Calculated properties

Al1 W3 [Immm, orthorhombic] by EAM (force field) -> volume per atom 17 Å³/atom
TlGaSSe [P3m1], sheet, 3 layers by DFT-LDA -> cleaving energy 0.2 J/m^2
zinc-blende AlAs [F-43m] by GW (G₀W₀@PBEsol) -> theoretical band gap 1.9 eV; vs observed: band gap 2.16 eV (cubic, indirect)
ordered In0.8Ga0.2As [Cm, monoclinic] by PET-MAD-S 1.6 (machine-learned potential) -> volume per atom 27 Å³/atom
TaWGe2Si2, (100) film, about 8 Å thick (on the ordered crystal's own axes) by GGA-PBE -> DOS near E_F (about ±0.2 eV) 0.683 states/eV per atom
ordered SnSe0.5Te0.5 [R-3m, rhombohedral], (11-20) surface plane, slab thickness = 8.8 Å by GGA-PBE -> surface energy γ 0.2 J/m^2
ordered Ga0.5Sc0.5N [R3m, rhombohedral] by MACE-MPA-0 (machine-learned potential) -> volume per atom 13 Å³/atom
ordered AlP0.8As0.2 [R3m, rhombohedral] by DFT-LDA -> C13 46.63 GPa, C33 166.3 GPa, C44 40.19 GPa